compound, symmetry, method, average volume per atom [Å^3/atom]
Ni4ScZn, #216, SevenNet-0 (machine-learned potential), 12.9